r2SCAN run on Sr₂CaPbSe₄ in P2/m, neutral Ca on the Pb site (Ca_Pb), vs. pure elements, 32 atoms/cell finished: formation enthalpy = -3.3 eV
mBEEF run on InGa₅Sb₆ in R3, neutral native Sb interstitial (Sbᵢ), vs. pure elements, 24 atoms/cell (remark: doubtful: it includes the strain energy of another functional's geometry) finished: formation enthalpy = 3.0 eV
rev-vdW-DF2 run on Hf₄SnC₂Bi in P6̄m2, neutral interstitial O atom (Oᵢ), vs. pure elements, 32 atoms/cell (remark: doubtful: it includes the strain energy of another functional's geometry) finished: formation enthalpy = -2.7 eV
HSE06 run on yttrium niobate (YNbO₄) in P2/c, neutral Nb on the Y site (Nb_Y), vs. pure elements, 24 atoms/cell finished: formation enthalpy = 5.2 eV
rev-vdW-DF2 run on La₅Pb₃Se in P6₃/mcm, neutral interstitial C atom (Cᵢ), vs. pure elements, 36 atoms/cell (remark: doubtful: it includes the strain energy of another functional's geometry) finished: formation enthalpy = 1.6 eV
PBEsol run on ordered Sr₀.₅Ca₀.₅O in P4/mmm, neutral O vacancy (V_O) (next to 4 Ca and 2 Sr), vs. pure elements, 32 atoms/cell finished: formation enthalpy = 6.5 eV
HSE06 run on Fe₅GaP in P4/mmm, neutral Fe on the P site (Fe_P), vs. pure elements, 28 atoms/cell (remark: doubtful: it includes the strain energy of another functional's geometry) finished: formation enthalpy = 2.3 eV
rev-vdW-DF2 run on ordered Sr₀.₅Ca₀.₅Ni₂Sn in P6̄m2, neutral Ni vacancy (V_Ni) (7-fold site), vs. pure elements, 32 atoms/cell (remark: doubtful: it includes the strain energy of another functional's geometry) finished: formation enthalpy = 0.3 eV
TM run on Pd₃Au₄ in Immm, neutral Pd on the Au site (Pd_Au) (next to 4 Au and 8 Pd), supercell of 35 atoms, under gold-rich conditions (remark: doubtful: it includes the strain energy of another functional's geometry) finished: formation enthalpy = 0.5 eV
PBEsol run on Ti4TaV3C4 in R3m, neutral V vacancy, 24-atom cell, from the pure elements finished: formation enthalpy = 4.0 eV
LDA run on BaZn₃Ga in I4mm, neutral Zn vacancy (V_Zn) (4-fold site), vs. pure elements, 25 atoms/cell (remark: doubtful: it includes the strain energy of another functional's geometry) finished: formation enthalpy = 0.6 eV
rVV10 run on Bi2InSb3Te9 in P3m1, neutral Te vacancy (site 4 of 9), 45-atom cell, from the pure elements finished: formation enthalpy = 1.7 eV
MACE-MPA-0 (machine-learned potential) run on PtPdSn4 in P4/mmm, neutral Sn-on-Pt antisite, 24-atom cell, from the pure elements finished: formation enthalpy = 2.3 eV
PBEsol run on Ca₃PdIn₃Ge₂ in P31m, neutral In vacancy (V_In), vs. pure elements, 27 atoms/cell finished: formation enthalpy = 1.6 eV
r2SCAN run on TaVMn₂Ir₂Al₂ in P4̄m2, neutral Mn on the Ta site (Mn_Ta), vs. pure elements, 32 atoms/cell (remark: doubtful: the run may have ended in a false, metastable or unconverged electronic or spin state) finished: formation enthalpy = 1.8 eV
AM05 run on Ni₂SnSb in P6̄m2, neutral Ni vacancy (V_Ni), vs. pure elements, 32 atoms/cell (remark: doubtful: it includes the strain energy of another functional's geometry) finished: formation enthalpy = 0.9 eV
r2SCAN+D3(BJ)+SOC run on ordered HfSe₁.₂₅Te₀.₇₅ in Pm, neutral interstitial H atom (Hᵢ), vs. pure elements, 24 atoms/cell (remark: doubtful: it includes the strain energy of another functional's geometry) finished: formation enthalpy = 1.0 eV
revTPSS run on Ga₂BP₃ in P3m1, neutral P vacancy (V_P) (next to 1 B), vs. pure elements, 24 atoms/cell (remark: doubtful: it includes the strain energy of another functional's geometry) finished: formation enthalpy = 2.6 eV
BEEF-vdW run on Sr₂RhPt₃Si₄ in P4̄m2, neutral native Pt interstitial (Ptᵢ), vs. pure elements, 30 atoms/cell (remark: doubtful: it includes the strain energy of another functional's geometry) finished: formation enthalpy = 2.1 eV
HSE06 run on Y₃IrAl₃SnGe in P3, neutral interstitial C atom (Cᵢ), vs. pure elements, 27 atoms/cell (remark: doubtful: it includes the strain energy of another functional's geometry) finished: formation enthalpy = 1.7 eV
PBEsol run on CsSnSb in C2/m, neutral Sn vacancy (V_Sn), vs. pure elements, 36 atoms/cell finished: formation enthalpy = 0.8 eV
SOGGA run on Au₄In₇Bi in P4̄3m, neutral native Au interstitial (Auᵢ), vs. pure elements, 24 atoms/cell finished: formation enthalpy = 0.7 eV
LDA run on Hf₃Zr₃CN₅ in P3m1, neutral Hf vacancy (V_Hf) (site 1 of 3), vs. pure elements, 36 atoms/cell (remark: doubtful: it includes the strain energy of another functional's geometry) finished: formation enthalpy = 4.3 eV
AM05 run on CoNi₂InSb in P6̄m2, neutral Ni on the Sb site (Ni_Sb), vs. pure elements, 30 atoms/cell (remark: doubtful: it includes the strain energy of another functional's geometry) finished: formation enthalpy = 2.1 eV
HSE06 run on Co₅PdNi₆ in Cmmm, neutral Co vacancy (V_Co) (site 2 of 3), vs. pure elements, 36 atoms/cell (remark: doubtful: it includes the strain energy of another functional's geometry) finished: formation enthalpy = 1.5 eV
r2SCAN+D3(BJ)+SOC run on ordered Hf₀.₇₅Ti₀.₂₅Se₂ in P3̄m1, neutral native Ti interstitial (Tiᵢ), vs. pure elements, 36 atoms/cell (remark: doubtful: it includes the strain energy of another functional's geometry) finished: formation enthalpy = -0.7 eV
r2SCAN run on GaAlBP₃ in Cm, neutral Ga vacancy (V_Ga) (site 2 of 2), vs. pure elements, 36 atoms/cell finished: formation enthalpy = 4.4 eV
HSE06 run on BaCu2S2 in Pnma, neutral S vacancy (site 1 of 2), 40-atom cell, from the pure elements (remark: doubtful: it includes the strain energy of another functional's geometry) finished: formation enthalpy = 3.7 eV
HSE06 run on Sn₂Ge₄SeTe₅ in Pm, neutral Te on the Ge site (Te_Ge) (next to 1 Se and 5 Te), vs. pure elements, 48 atoms/cell (remark: doubtful: it includes the strain energy of another functional's geometry) finished: formation enthalpy = 1.3 eV
optPBE-vdW run on Ga₂AlAs₃ in Cc, neutral native Al interstitial (Alᵢ), vs. pure elements, 48 atoms/cell (remark: doubtful: it includes the strain energy of another functional's geometry) finished: formation enthalpy = 3.0 eV
LDA run on Sr₆IrPt in P3̄1c, neutral Sr vacancy (V_Sr), vs. pure elements, 32 atoms/cell (remark: doubtful: it includes the strain energy of another functional's geometry) finished: formation enthalpy = 2.9 eV
r2SCAN+D4 run on ordered HgS₀.₅Se₀.₅ in I4̄2d, neutral S vacancy (V_S), vs. pure elements, 32 atoms/cell finished: formation enthalpy = 2.0 eV